When In$_{2}$PTe (space group P4/mmm, tetragonal) is calculated with TM (remark: doubtful: the cell and its end members may not have kept one structure), the energy of mixing ΔE$_{mix}$ (reference states: InTe and InP, both in space group Fm$\bar{3}$m) is 116.1 meV per atom.
When In$_{4}$PTe$_{3}$ (space group Pm$\bar{3}$m, cubic) is calculated with TM (remark: doubtful: the cell and its end members may not have kept one structure), the energy of mixing ΔE$_{mix}$ (reference states: InTe and InP, both in space group Fm$\bar{3}$m) is 83.59 meV per atom.
We ran r²SCAN on In$_{4}$P$_{3}$Te (space group Pm$\bar{3}$m, cubic) (remark: doubtful: the cell and its end members may not have kept one structure) and found that its energy of mixing ΔE$_{mix}$ (reference states: InTe and InP, both in space group Fm$\bar{3}$m) is 85.61 meV per atom.